Computed values

TASK predicts that interstitial H near the interface of HfO2 on Si(001) (0.1 Å into the amorphous HfO2 from interface 2, the lower (001) face of Si against HfO2, bonded to 1 O at charge +1, bonded to 1 H at charge -1) (remark: one site in one model; a metastable level in HSE06; its rebonding leaves an atom further out short of a bond; its depth differs with its charge; the same calculation in HSE06 missed its lab check) has a (+1/0) charge transition level above the Si VBM of 0.95 eV.
r2SCAN+rVV10 on rescaled rev-vdW-DF2 geometries predicts that N diffusion into the Al-terminated NiAl(100) surface (4.5 N/nm² (3/cell), weakest-bound adatom, surface → subsurface (≤ 2.15 Å deep), most stable site of each, rest on the surface) (remark: not checked against measurements) has an overall energy barrier without zero-point correction of 2.12 eV.